DFT results

With PET-OMat-S (machine-learned potential), we obtain for TiNb2Mo3N6 (P3m1) (+4.5% shear strain between [11-20] and [1-100]) a total energy per atom referenced to zero strain of 9.709 meV per atom and a shear stress of 6.755 GPa.
Calculations on CuAu-ordered GaP0.5As0.5 with PET-OMat-S+D3(BJ) (machine-learned potential) yield a V/N of 21.5 A^3/atom.